{"compound": "Ti vacancy in a stack of amorphous HfO2 between TiN(001) electrodes", "system": "in the interfacial atomic layer of the electrode at interface 1, 5 N and 1 O nearest neighbours, areal density 8.6×10¹³ cm⁻²", "method": "r2SCAN", "remark": "one site in one model", "d_min(O–N) across the vacancy [Å]": 2.99}